Calculated properties

formula; symmetry; expt.; functional; remark; result
SnCa3Te4(0001) surface; R-3m; -; r2SCAN+rVV10; -; surface energy 0.42 J/m2
rutile niobium(IV) oxide; -; NbO2 (tetragonal, I41/a): bulk modulus 235.42 GPa (296 K, adiabatic, Hill average from single-crystal constants, ultrasonic pulse); r2SCAN; -; bulk modulus 254 GPa
ReNa5O6; C2/m; -; HSE06, with r2SCAN's spin-orbit correction; -; theoretical band gap in the photodiode 3.65 eV
Bi4O4Se3; Amm2; -; r2SCAN+rVV10; -; formation energy -0.96 eV/atom
RhSc5(101) surface; C2/m; -; r2SCAN; -; work function 3.55 eV
V2Mg2CuO8; P-1; -; r2SCAN+U; -; "largest atomic moment 0.69 μB; magnetisation 0.00 T; lead of parallel spins over the best other order -5.3 meV per magnetic atom"
Mn3O6H(201) surface; Cm; -; r2SCAN; may be polar; surface energy 0.76 J/m2
Fe4TaHf(10-13) surface; P-3m1; -; r2SCAN+rVV10; -; surface energy 3.07 J/m2